Sm3Ir2Si2 (Cmcm), (100) surface, ending in Sm3Ir2Si2 over Sm3Ir2Si2
functional: r2SCAN
surface energy: 1.70 J/m2

Ag2Ta4O11 (R-3c), substitutional Sm on the Ag site, equilibrated with the crystal's decomposition phases
functional: r²SCAN with HSE06 band edges
remark: further charges may be stable
formation energy with Fermi level in mid gap: 1.25 eV